DFT results

Compound; Symmetry; System; Method; Remark; Result
Si₄C₃Ge(010) surface; Cm, #8; 6.4 Å slab; DFT-PBEsol; -; ionization energy 5.0 eV
Mo2Co; I4/mcm; -; PET-OMat-S (machine-learned potential); -; elastic constant C44 106.3 GPa
Na2IrO3; C2/m; -; DFT-PBE; -; volume 12 Å3/atom
Al₂InGa₃Sb₆(10-10) surface; P31m, #157; 19.7 Å slab; DFT-r2SCAN; -; E_surf 0.5 J m-2
In₃Sb; Pmm2, #25; -; DFT (LDA); -; "D_calc 7.651 g cm⁻³; mean nearest-neighbor separation 3.102 Å; lattice constant a 3.102 Å; length of lattice vector b 5.349 Å; unit cell dimension c 6.099 Å; mean interatomic distance between indium and its 12 nearest neighbouring atoms 3.312 Å"
InAlO₃; C2/m, #12; -; WC; -; electron effective mass m* 0.28 m_e
SnSi₂GeO₈; C2, #5; -; DFT-PBEsol; -; "hole conductivity effective mass (directional harmonic mean) 3.400 m_e; polycrystalline shear modulus in the Voigt-Reuss-Hill approximation 21.51 GPa; aggregate Young's modulus Y (VRH) 42.31 GPa; highest zone-center phonon frequency of the computed cell 1073 1/cm; formation energy referenced to the C2221 phases of SiGeO₄ and SnSiO₄ 0.734 meV/atom; longitudinal wave speed cL in a polycrystal 3.537 km/s"
InGaAlAs3; P3m1; (11-20) surface, 8.2 Å film; HSE06@PBE; -; computed direct gap Eg,dir 1.900 eV
MnFe₆; C2/m, #12; -; PET-OMat-S (machine-learned potential); -; lowest zone-centre optic mode frequency (negative when imaginary) 165.0 1/cm
IrCo₂Ni(110) surface; Pmmm, #47; 6.3 Å slab; revPBE; not the ground state; work function 5.0 eV
Ge₇C(11-20) surface; P3m1, #156; 9.5 Å slab; DFT-r2SCAN; doubtful: it includes the strain energy of another functional's geometry; E_surf 0.6 J m-2
rock-salt TaC; Fm-3m; V substituting for Ta, 1 in 16; DFT-PBE; -; density of states within about 0.4 eV of the Fermi energy 0.345 states/eV per atom